Computed values

Task: estimate the WC result for orthorhombic Na₃Li₃TePo₂ (Imm2, no. 44) (remark: doubtful: it includes the strain energy of another functional's geometry).
Answer: Na₆TePo₂–Li₆TePo₂ mixing energy (Immm endmembers as reference) 45.03 meV atom⁻¹